First-principles data

According to HSE06 hybrid DFT, BP in P63/mmc (+1.5% biaxial strain in the (0001) plane) has an electron band mass of 0.45 m0. Experiment gives unstrained BP (zincblende, F-43m) an electron mass of 0.67 m_e (300 K).
At the PET-MAD-S 1.6 (machine-learned potential) level, Ge2Pb7C3 in Cm shows an atomic volume of 25 Å³ per atom.
According to TM, In2Al2NAs3 in P-4m2 has an atomic volume of 22 Å³ per atom.
According to DFT-LDA, PtNiF2 in R-3m (+1.2% biaxial strain in the (0001) plane) has an average DOS within approximately ±0.2 eV of the Fermi level of 0.886 states/eV per atom, a mean Fermi speed of 2.264 10⁵ m/s, a spin polarisation of the electronic states near the Fermi level of 3.97 % and a highest spin magnetic moment among all atomic sites of 1.569 Bohr magnetons.